First-principles data

formula, space group, case, functional, ionization potential (IP) [eV], measured
γ-copper(I) iodide, -, "(110) surface, 4.2 Å thin film", PBEsol, 4.60, CuI (F-43m): ionisation energy 6 eV (photoemission threshold)
trigonal Sc2AlN3 (scandium aluminum nitride), "P-3m1, trigonal", "(10-10) surface, 8.1 Å thin film", LDA, 4.26, -